{"formula": "B19 WIr", "sg": "Pmma", "case": "ε_biax = -0.75% in the (001) plane", "xc": "r²SCAN", "computed band gap [eV]": 0.0}
{"formula": "β-lithium antimonide", "case": "ε_biax = -0.8% in the (001) plane", "xc": "r²SCAN", "density [g/cm³]": 3.421, "mean distance to the nearest neighbour [Å]": 2.822, "shortest distance from Sb to its first shell of neighbours [Å]": 2.822, "longest distance from Sb to its first shell of neighbours [Å]": 2.822, "strain normal to the (001) plane [%]": 0.951, "experimental value": "unstrained Li3Sb (β, Fm-3m): density = 3.29 g/cm³"}
{"formula": "2H-silicon carbide", "sg": "P6₃mc", "case": "ε_biax = +1% in the (0001) plane", "xc": "SevenNet-l3i5 (machine-learned potential)", "energy relative to the unstrained cell [meV/atom]": 3.246, "mean in-plane stress, positive in tension [GPa]": 4.891}
{"formula": "rutile germania", "sg": "P4₂/mnm", "case": "P = 1.5 GPa", "xc": "PBEsol", "lattice constant a [Å]": 4.418, "lattice constant c [Å]": 2.883, "density [g/cm³]": 6.175, "mean distance to the nearest neighbour [Å]": 1.883, "shortest distance from Ge to its first shell of neighbours [Å]": 1.883, "longest distance from Ge to its first shell of neighbours [Å]": 1.912, "experimental value": "GeO2 (rutile, P42/mnm) at ambient pressure: a = 4.395, c = 2.859 Å; GeO2 (tetragonal, P42/mnm) at ambient pressure: density = 6.239 g/cm³ (298 K)"}